monoclinic Sr2C2S (C2/m) | r2SCAN | mass per unit volume: 3.39 g cm⁻³ | cohesive energy: 5.41 eV atom⁻¹
orthorhombic ScFeCo5P4 (Amm2) | r2SCAN | cell volume per atom: 11.3 Å3/atom
LiYVO4 (P4/nmm) | r2SCAN+U | maximum local moment m_max: 0.72 μ_B | magnetic polarization J: 0.00 T | min(E_non-FM) − EFM: -35 meV per magnetic atom
Li4Ag2Ga (Cmmm) | r2SCAN+rVV10 | cell volume per atom: 17.2 Å3/atom
monoclinic Ra2LaTaO6 (C2/m) | HSE06 | cell volume per atom: 16.6 Å3/atom
tetragonal Rb2MnOF4 (P4/mmm) | r2SCAN+U | formation energy: -2.70 eV atom⁻¹
orthorhombic LiMnVO4 (Cmcm), gap: own, wavelength: 589, thickness: 500 | r2SCAN+U with independent particles and r2SCAN+U's gap, at 589 nm | refractive index n at 589 nm (below the direct band gap): 2.42 | Δn at 589 nm (for hν < direct Eg): 0.173
cubic Ni2ZrSn (Fm-3m) | r2SCAN | compression modulus: 162 GPa